Computed values

ωB97M-V//ωB97X-D3(BJ) predicts that the gas-phase dissociation Ga(EtCp)⁺ → Ga + EtCp⁺ (remark: not checked against measurements; a ground state's spin is unsure) has an energy of dissociation at 0 K of 3.64 eV.
HSE06-D3//r2SCAN+rVV10 predicts that ClF3 adsorption on Si(100)-2×1 with a single H on each atom of every dimer (coverage 0.85 per nm², intact) (remark: not checked against measurements; at best metastable, as a reacted form is lower in r2SCAN+rVV10) has an adsorption energy E_ads (negative = exothermic) of -0.24 eV.